Formula	Space group	Case	Method	Remark	Result
cubic ordered Mg₀.₂₅Cd₀.₇₅Te	P4̄3m	Al dopant on a Mg site (AlMg), optimal growth conditions for forming the defect	r2SCAN+rVV10 with HSE06 band edges	-	formation energy with the Fermi level at midgap -0.10 eV
orthorhombic scandium monocarbide(210) surface	Pnma	terminated by C over Sc	r2SCAN	-	tensile surface stress τ averaged over in-plane directions 0.6 N/m
kesterite-type copper zinc germanium sulfide	-	Ge on the Zn site (GeZn)	r2SCAN with HSE06 band edges	further charges may be stable	0–0 transition energy for electron capture starting from charge state +1 0.98 eV; relaxation energy for electron capture in charge state +1 0.30 eV; average phonon energy ⟨ħω⟩ for electron trapping at a defect of charge +1 35 meV; lower-bound Huang-Rhys factor for capture of an electron by the defect with charge +1 8.6; classical CC-diagram barrier to nonradiative electron trapping by a defect of charge +1 0.38 eV; free-to-bound emission peak (radiative electron capture, initial q = +1) 0.68 eV
trigonal zinc perrhenate	P3̄m1	-	r2SCAN+rVV10	-	energy cost of exfoliation per unit area (ΔE_exf) 27.6 meV/Å^2; energy per atom required to isolate a layer from the bulk 71 meV/atom; monolayer IP 9.16 eV
tetragonal LiBiO₂	P4/nmm	-	r2SCAN+rVV10	-	layer thickness d (between outermost atomic centres) 5.82 angstrom; lattice strain on going from bulk to free-standing monolayer -0.3 %; layer-to-layer distance in the crystal 9.32 angstrom; closest interlayer contact distance 3.48 angstrom
triclinic copper selenite(011̄) surface	P1̄	terminated by Se (out of SeO) over O, half a plane of Cu, O (out of SeO) and O	r2SCAN	-	tensile surface stress τ averaged over in-plane directions 0.1 N/m
cassiterite (tin dioxide)	-	Li dopant on a Sn site (LiSn), optimal growth conditions for forming the defect	r2SCAN with HSE06 band edges	further charges may be stable	defect formation energy of the -1 charge state for E_F at the valence band edge 7.60 eV; defect formation energy of the -2 charge state for E_F at the valence band edge 9.11 eV; defect formation energy of the -3 charge state for E_F at the valence band edge 11.23 eV
MgNiO3	R-3	(10-14) surface, ending in O over 2 O, from the bulk band edges	r2SCAN+U	-	ionization potential 7.60 eV
hexagonal TmCo₄B(101̄1) surface	P6/mmm	terminated by Co over Co and 2 Co	r2SCAN	-	work function Φ 4.61 eV
orthorhombic Y₂ZnS₄(121) surface	Pnma	terminated by S over 2 S	r2SCAN	-	filled surface-state level above E_v 0.21 eV; tensile surface stress τ averaged over in-plane directions 0.4 N/m
In₁.₇₅Ga₅.₂₅Te₁₀	R32	random mixed crystal	r2SCAN+rVV10	-	mean nearest-neighbour In–Ga distance 2.61 angstrom; mean nearest-neighbour In–Te distance 2.81 angstrom; average Ga–Ga nearest-neighbor distance 2.49 angstrom; mean nearest-neighbour Ga–Te distance 2.65 angstrom
HfAg	P4/nmm	(101) surface, ending in half a plane of Hf over Hf and, on the other side, ending in half a plane of Hf over Ag	r2SCAN	-	mean specific surface energy 1.93 J m-2; tensile surface stress averaged over both faces and all in-plane directions 2.1 N/m
orthorhombic ordered Sn₀.₈₇₅Ge₀.₁₂₅O₂	Immm	N dopant on an O site (NO), 8l site at (0, 0.19, 0.38), under the defect's most favorable growth conditions	r2SCAN with HSE06 band edges	further charges may be stable	defect formation energy of the 0 charge state for E_F at the valence band edge 2.64 eV; defect formation energy of the -1 charge state for E_F at the valence band edge 5.18 eV
monoclinic lutetium titanate(111) surface	C2/m	terminated by O over O and Lu	r2SCAN	-	out-of-plane displacement of outer oxygen atoms (positive away from the slab centre) -0.07 angstrom
cubic ordered Ba₀.₂₅Sr₀.₅Ca₀.₂₅(111) surface	Fm3̄m	terminated by half a plane of Ba over Sr	r2SCAN	-	work function Φ 2.36 eV
orthorhombic calcium gallate	Pna2₁	neutral O vacancy (VO), 4a position, fractional coordinates 0.03, 0.48, 0.61, oxygen-rich environment	r2SCAN	-	formation energy without structural relaxation 4.99 eV; Δμ_tot 0.0 Bohr magnetons
monoclinic hafnium oxide	P2₁/c	C-Ca pair (CO–CaHf)	HSE06	-	net spin moment at charge +2 0 Bohr magnetons; net spin moment at charge 0 2 Bohr magnetons; net spin moment at charge -1 1 Bohr magnetons; net spin moment at charge -3 1 Bohr magnetons; net spin moment at charge -4 0 Bohr magnetons
monoclinic Bi₄MnS₇(311̄) surface	C2/m	terminated by S over Bi	r2SCAN	-	surface energy γ 0.29 J m-2
orthorhombic SrCaMgSbAs	Cmc2₁	Al dopant on a Mg site (AlMg), optimal growth conditions for forming the defect	r2SCAN+rVV10 with HSE06 band edges	-	formation energy with the Fermi level at midgap 0.44 eV
Sc4SiS2	Cmcm	(130) surface, ending in ScSi over 2 Sc	r2SCAN	-	work function Φ 3.43 eV
BN	F-43m	C on B's site next to S on N's site	HSE06	C_B–S_N(0) can rearrange into a lower defect; C_B–S_N(-2) can rearrange into a lower defect; C_B–S_N(-2) has rearranged away from the named sites; C_B–S_N can rearrange into a lower defect	transition level (0/2-) above E_v 5.62 eV; transition level (0/2-) below E_c 0.17 eV
SrMoO4	P21/c	Ho on Sr's site	r2SCAN with HSE06 band edges	4f levels left out	donor level (+/0) above E_v 4.77 eV; donor level (+/0) below E_c 0.97 eV; acceptor level (0/-) above E_v 5.60 eV; acceptor level (0/-) below E_c 0.14 eV
orthorhombic YNiGa₂(021) surface	Cmcm	terminated by Y over Ga	r2SCAN	-	tensile surface stress τ averaged over in-plane directions 2.3 N/m
LaMoO4	C2/c	O migration by the vacancy mechanism, charge: -2, path: the easiest	r2SCAN+U on a learned potential's paths	-	activation energy for migration 0.50 eV